Computed values

Calculations on the Ca–Cl complex (Ca_Al–Cl_O) in alpha-Al2O3 (space group R-3c) (charge +1, spin 1/2, about C1 symmetry, nucleus: O with 4 Al at 1.87 to 2.22 Å and 1 O at 2.09 Å, with the most spin) with HSE06 yield a net p spin on the atom (in its PAW sphere) of 0.447 electrons.
With HSE06, we obtain for an Y-on-Hf substitution in HfO4Zr (space group Pc) (polar orthorhombic phase, Hf and Zr in alternate (001) planes, charge +1, spin 1, about C1 symmetry, nucleus: O with 2 Zr at 2.06 to 2.36 Å, 1 Hf at 2.17 Å and 1 O at 2.29 Å, 2.8 Å from the atom with the most spin) (remark: a lower, rearranged state exists; the defect's images may have set the spin's place) a net p spin on the atom (in its PAW sphere) of 0.347 electrons.